First-principles data

* amorphous SiO2, reaction Si-O + NH3 → Si-NH2 + H-O of one molecule with one Si-O bond, at one 1.61 Å bond picked as typical, with the attacked Si bonded to 4 O, and the leaving O to 2 Si at an angle of 158° to the bond: rev-vdW-DF2 on r2SCAN+rVV10 geometries (remark: the same calculation in r2SCAN+rVV10 missed its lab check on reaction energies; a learned potential made the glass) ΔE_r with respect to the isolated gas molecule and the empty glass host (exothermic if < 0) 0.98 eV
* bare amorphous InGaZnO4, C atom (bonded to 3 H and N; one of 2 alike) of intact adsorbed HNMe2, coverage 0.86 per nm²: HSE06 ΔSCF on r2SCAN+rVV10 geometries (remark: its lab check passed, but had no case like this; one small patch, and a learned potential made the glass) C 1s core-electron binding energy (CEBE) from the adsorbate-free substrate's vacuum level on a scale anchored to one measured line 292.10 eV
* an N vacancy near the interface of Si3N4 on Si(001), 0.1 Å into the Si from interface 1, total charge +1, reaction: among the atoms of the N vacancy + H2, a step that breaks H-H and forms Si-H and Si-H: r2SCAN (remark: one path at one site in one model; a more direct path may be much lower; not checked against measurements) ΔE‡ (forward) 0.40 eV, back-reaction barrier, E_b,rev 2.26 eV
* dication [Fe(C2H7O7P2)(H2O)4]²⁺ in water, octahedral, sextet, ligand bound by 2 phosphoryl O, protonated at alcohol O and phosphoryl O ×3; ligand, in any protonation state: 1-hydroxyethane-1,1-diphosphonate: B3LYP-D4/C-PCM with no outer waters highest normal-mode frequency (harmonic) 3803 cm^-1
* OH⁻-mediated Si–N bond breaking in the Si(NH2)2(OH)-NHSiH3 cluster model of silicon nitride in water, 3 added explicit waters, c(etchant) = 1 mol/L, along the associative path: DLPNO-CCSD(T)/CBS//B3LYP-D4 plus ωB97M-V/SMD solvation (remark: this method missed its lab check; in ωB97M-V/SMD it lies below a neighboring minimum, so is no barrier from that side) G(TS3, Si-N breaking) − ΣG(isolated reactants) at 25 °C 56.6 kJ mol⁻¹
* gas-phase reaction BCl2(SMe) → BCl2 + SMe: a collision-limit estimate on PBE0-D3(BJ) (remark: not checked against measurements) upper-bound log10 k(p→∞) at 200 °C, with k in s⁻¹ -28.0, upper-bound log10 k(p→∞) at 300 °C, with k in s⁻¹ -19.9, upper-bound log10 k(p→∞) at 400 °C, with k in s⁻¹ -14.2
* otherwise hydrogen-terminated Si(111) surface, reaction Si2H6(g) → Si2H5* + H* (dissociative adsorption) at two neighbouring top atoms (bare Si and bare Si), lateral cell area of 1.15 nm²: RPBE//r2SCAN+rVV10 (remark: not checked against measurements) binding energy before reaction (negative if bound) 0.09 eV, product energy referenced to the separated reactants -2.00 eV
* beta-Si3N4 in No. 176, Ta interstitial, charge -2, spin 1/2, about C1 symmetry, nucleus: Ta with 5 N at 2.39 to 2.69 Å and 3 Si at 2.46 to 2.70 Å, part of the defect and with the most spin: PBEsol on HSE06 geometries (remark: transition-metal guests' couplings missed their lab check; a lower, rearranged state exists; much of the isotropic part may be the PAW potential's error; the PAW potential made test molecules' isotropic parts too large; the orbital term is left out, and may be large; the isotropic part lacks core polarization) Fermi contact term of the ¹⁸¹Ta hyperfine coupling 842 MHz
* Pd adatom on free-standing 1L 1H-MoS2 with a V_Mo + 3V_S defect complex of adjacent sites, cut from the upper face: HSE06+rVV10 on r2SCAN+rVV10 geometries (remark: the same calculation in r2SCAN+rVV10 missed its lab check) binding energy at the most stable site, relative to the free atom (positive = bound) 4.61 eV, energy at the penetration transition state, referenced to the free atom -3.93 eV, energy at the most stable site relative to an adatom on the pristine sheet -2.46 eV, ΔE_TS for passing through the sheet (ref. adatom on pristine sheet) -1.78 eV
* oxygen vacancy near the Al2O3/Al0.25Ga0.75N(0001) interface, interface 2 between Al0.25Ga0.75N (N face, (000-1)) and amorphous Al2O3, 3.2 Å into the Al2O3, 3 Al nearest neighbours: HSE06 (remark: one site in one model; shallow levels aren't counted; includes a wider rearrangement of the stack; a lower structure may be missing) stable defect charge at E_F − E_V = 0, with E_V that of Al0.25Ga0.75N 2 e, lowest-energy charge state with the Fermi level at the Al0.25Ga0.75N CBM 0.00 e
* 2D NbOCl2 (monolayer, NbOI2 prototype), at +4% strain along the metal-oxygen chain axis with the other axis held, relaxed from a polar start: LDA (remark: not checked against measurements) VBM energy with the top-side vacuum level set to zero -6.034 eV, conduction-band minimum (CBM) measured from the upper-surface vacuum level -5.066 eV
* amorphous gallium-zinc oxide (1:1 Ga:Zn), O atom (bonded to 1 Ga and 3 Zn; 2.88 Å from the defect) at an O vacancy holding one H (charge -1; as H on metal; the missing O was bonded to 2 Ga and 2 Zn; nearest metals Ga at 1.5 Å, Ga at 1.6 Å, Zn at 1.9 Å, Zn at 2.4 Å and Zn at 2.9 Å): r2SCAN (remark: not checked against measurements; a learned potential made the glass; metals trap two of the electrons, and in HSE06 such forms are almost never as stable as charge +1; without the cell's charged background, about 0.2 eV higher per unit of positive charge; with the core hole its sign may differ) initial-state O 1s binding energy relative to the average for oxygen in the defect-free film 0.42 eV, initial-state O 1s core-level binding energy shift relative to the same atom in the defect-free structure -0.38 eV